Calculated properties

r2SCAN gives Ba3STe2 in P-3m1 a D_calc of 4.831 g/cm^3, an average distance from each atom to its closest neighbor of 3.391 Å, a unit cell dimension a of 4.829 Å, a cell parameter along the c axis of 11.90 Å and an average distance from the Ba site to its 6 nearest neighbors of 3.424 Å.

PBEsol predicts that SrHf2Pt2 in I4/mmm has an in-plane ρ_0 × λ (⊥ c) of 16.75 10⁻¹⁶ Ω m², a ρλ figure of merit for c-axis transport of 26.12 10⁻¹⁶ Ω m², a polycrystalline Poisson's ratio ν (Hill average) of 0.327, a v_L (polycrystal) of 3.732 km s⁻¹, a v_t (polycrystal) of 1.893 km s⁻¹ and a Debye temperature from elastic constants of 222.6 K.